With ωB97M-V/SMD//B3LYP-D4, we obtain for the first transition state in the aqueous cleavage of the Si-Si bond of SiH(OH)-SiH2 in the ring SiH(OH)(SiH2)4 (a cluster model of amorphous silicon) by OH⁻ (3 further explicit waters, etchant at 1 mol/L, associative path; at this point: Si-O forms and H transfer) a Si-Si Wiberg bond order (bond to the leaving group) of 0.95, an intrinsic atomic orbital charge on the central Si of 0.72 e, an intrinsic atomic orbital charge on the leaving Si of 0.18 e and a Si-O Wiberg bond order (forming bond) of 0.09.
Calculations on a Co atom occupying a Zn lattice site (Co_Zn) in Zn₃MgSe₄ (P4̄3m) (an ordered alloy) with r2SCAN with HSE06 band edges (remark: less sure for a partly filled d or f shell; the host's gap may be too narrow; this method missed its lab check) yield a transition level above valence band (0/-1) of 2.47 eV and a transition level below conduction band (0/-1) of 0.17 eV.
With PBEsol, we obtain for an ordered alloy with cadmium at a site fraction x = 1/16 on the molybdenum sublattice of molybdenum (Mo) (Im3̄m) (neutral Mo15Cd cell of symmetry Pm-3m, in tension along [100], other stresses relaxed) a true tensile stress (at 1% tensile strain) of 3.06 GPa, a true tensile stress (at 2.5% tensile strain) of 7.30 GPa, a true tensile stress (at 5% tensile strain) of 13.5 GPa, a true tensile stress (at 7.5% tensile strain) of 18.4 GPa, a true tensile stress (at 10% tensile strain) of 21.5 GPa and a true tensile stress (at 11.2% tensile strain) of 22.1 GPa.
Calculations on a free-standing (101) film of 8 cation layers cut from polar orthorhombic (Pca21) ZrO2 (polar axis c, at +3% biaxial strain, with 1 × (OH⁻ added on the positive face and H⁺ added on the negative face) per 39 Å² cell) with HSE06 on r2SCAN+rVV10 geometries (remark: not checked against measurements; the bare film is only metastable) yield an energy change from the bare film (per pair of charges put on the faces, taking up H2O, negative if favorable) of -2.033 eV.